Computed values

Within DFT (LDA), polar orthorhombic (Pca21) ZrO2 with La on 6.25% of the cation sites, Si on 3.12% of the cation sites and compensating vacancies on 1.56% of the O sites (stress-free, one quasi-random Zr29La2SiO63 cell) (remark: the polar phase is strongly distorted; the cell is held, and may deform if free) is found to have a direction-averaged clamped-strain static permittivity of 33.6, an ε$_{11}$^S (static, a = long axis) of 27.5, a κ along b (static, fixed strain) of 29.9 and a clamped static relative permittivity along the polar axis c of 43.4.

polar orthorhombic (Pca21) HfO2 with Sn on 6.25% of the cation sites ((111) film at -2% biaxial strain, one quasi-random Hf30Sn2O64 cell) was studied in DFT (r2SCAN) (remark: not checked against measurements), where its direction-averaged clamped-strain static permittivity equals 20.2, its static relative permittivity ε$_{r}$ along the film normal at constant strain equals 21.6, its mean optical dielectric constant equals 4.71, its ε$_{11}$^S (static, a = long axis) equals 18.0, its κ along b (static, fixed strain) equals 21.5 and its clamped static relative permittivity along the polar axis c equals 21.1.

dual cation-doped m-Hf$_{0.5}$Zr$_{0.5}$O$_{2}$ (P21/c) with Gd on 3.12% and Ga on 3.12% of cation sites and charge-compensating vacancies on 1.56% of O sites (σ = 0, single SQS configuration, Hf$_{15}$Zr$_{15}$GdGaO$_{63}$) was studied in DFT-PBEsol, where its direction-averaged clamped-strain static permittivity equals 19.5, its ε$_{min}$^S (static, smallest principal value) equals 16.7, its ε$_{2}$^S (static, ε$_{1}$^S ≤ ε$_{2}$^S ≤ ε$_{3}$^S, principal values) equals 20.3 and its maximum principal static dielectric constant, strain-clamped equals 21.6.

Sc-doped polar orthorhombic Hf$_{0.5}$Zr$_{0.5}$O$_{2}$ (Pca2₁) with Sc on 6.25% of cation sites and charge-compensating vacancies on 1.56% of O sites ((001) film, equibiaxial strain 0%, one SQS realization, cell contents Hf$_{15}$Zr$_{15}$Sc$_{2}$O$_{63}$) was studied in DFT-PBEsol (remark: not checked against measurements), where its direction-averaged clamped-strain static permittivity equals 24.0, its static relative permittivity ε$_{r}$ along the film normal at constant strain equals 25.2, its mean optical dielectric constant equals 5.28, its ε$_{11}$^S (static, a = long axis) equals 21.0, its κ along b (static, fixed strain) equals 25.7 and its clamped static relative permittivity along the polar axis c equals 25.2.

Within r2SCAN+rVV10 with PBEsol's Born charges and ε∞, CaTiO$_{3}$ in its perovskite form ((001) film at +3% biaxial strain, space group Pmn21, pseudocubic axes a ≤ b, single domain at 0 K and fixed strain) (remark: this method missed its lab check; the cell is polar, so this may be a frozen ferroelectric's response; r2SCAN+rVV10 overestimates undoped CaTiO3's permittivity) is found to have a mean static dielectric constant ε$_{0}$ of 48.9, an out-of-plane static κ of 56.9, a static relative permittivity along the a axis of 44.9, a total (electronic + ionic) dielectric constant along b of 44.9 and a c-axis static κ of 56.9.

Within r2SCAN+rVV10, Si-doped m-Hf$_{0.5}$Zr$_{0.5}$O$_{2}$ (space group P21/c), 3.12 cat.% Si, with uncompensated O vacancies at 1.56% of O sites (σ = 0, single SQS configuration, Zr$_{16}$Hf$_{15}$SiO$_{63}$) (remark: not checked against measurements) is found to have a direction-averaged clamped-strain static permittivity of 18.4, a mean optical dielectric constant of 4.91, an ε$_{min}$^S (static, smallest principal value) of 15.1, an ε$_{2}$^S (static, ε$_{1}$^S ≤ ε$_{2}$^S ≤ ε$_{3}$^S, principal values) of 19.0 and a maximum principal static dielectric constant, strain-clamped of 21.0.

Within DFT (LDA), anatase TiO$_{2}$ co-doped with 2 Sc substituting for Ti and 2 interstitial Li per 8 formula units (lowest-energy configuration in the search, zero-stress geometry, symmetry C2/m, a ≤ b along the parent anatase axes, single-domain crystal at constant strain, 0 K) (remark: the same calculation in r2SCAN+rVV10 missed its lab check; functionals give different space groups) is found to have a mean static dielectric constant ε$_{0}$ of 60.4, a static relative permittivity along the a axis of 40.2, a total (electronic + ionic) dielectric constant along b of 120 and a c-axis static κ of 21.2.

the polar orthorhombic Pca21 phase of HfO$_{2}$ in which strontium replaces 6.25% of the cations, filling consecutive cation planes normal to c one at a time, and 3.12% of the oxygen atoms are removed for charge balance (fully relaxed Hf$_{30}$Sr$_{2}$O$_{62}$ supercell) was studied in hybrid DFT (HSE06), where its direction-averaged clamped-strain static permittivity equals 22.1, its ε$_{11}$^S (static, a = long axis) equals 19.7, its κ along b (static, fixed strain) equals 22.6 and its clamped static relative permittivity along the polar axis c equals 24.2.

(Sc, Nb) co-doped monoclinic HfO$_{2}$ (P21/c) with 3.12% Sc and 3.12% Nb on the cation sites (σ = 0, single SQS configuration, Hf$_{30}$ScNbO$_{64}$) was studied in hybrid DFT (HSE06), where its direction-averaged clamped-strain static permittivity equals 17.4, its ε$_{min}$^S (static, smallest principal value) equals 14.5, its ε$_{2}$^S (static, ε$_{1}$^S ≤ ε$_{2}$^S ≤ ε$_{3}$^S, principal values) equals 17.9 and its maximum principal static dielectric constant, strain-clamped equals 19.8.

(Ca, Nb) co-doped monoclinic HfO$_{2}$ (P21/c) with 3.12% Ca and 6.25% Nb on the cation sites (σ = 0, single SQS configuration, Hf$_{29}$Nb$_{2}$CaO$_{64}$) was studied in hybrid DFT (HSE06), where its direction-averaged clamped-strain static permittivity equals 18.0, its ε$_{min}$^S (static, smallest principal value) equals 14.8, its ε$_{2}$^S (static, ε$_{1}$^S ≤ ε$_{2}$^S ≤ ε$_{3}$^S, principal values) equals 18.6 and its maximum principal static dielectric constant, strain-clamped equals 20.5.

Within hybrid DFT (HSE06), Hf$_{0.5}$Zr$_{0.5}$O$_{2}$ (polar orthorhombic, No. 29) doped with La and Ta on 6.25% and 6.25% of the cation sites respectively (σ = 0, single SQS configuration, Hf$_{14}$Zr$_{14}$La$_{2}$Ta$_{2}$O$_{64}$) is found to have a direction-averaged clamped-strain static permittivity of 24.8, an ε$_{11}$^S (static, a = long axis) of 21.1, a κ along b (static, fixed strain) of 27.3 and a clamped static relative permittivity along the polar axis c of 25.9.

Within DFT-PBEsol, Ti-doped monoclinic HfO$_{2}$ (P21/c) with 12.5% of cation sites substituted (Hf$_{28}$Ti$_{4}$O$_{64}$ SQS supercell, one configuration, matched to the polar phase's (001) plane at -2% biaxial strain, own lowest-energy orientation) (remark: not checked against measurements) is found to have a direction-averaged clamped-strain static permittivity of 19.5, an ε$_{⊥}$ at constant strain (long axis ∥ film normal, twofold axis in the film plane) of 16.1, a mean optical dielectric constant of 5.29, an ε$_{min}$^S (static, smallest principal value) of 15.6, an ε$_{2}$^S (static, ε$_{1}$^S ≤ ε$_{2}$^S ≤ ε$_{3}$^S, principal values) of 21.1 and a maximum principal static dielectric constant, strain-clamped of 21.9.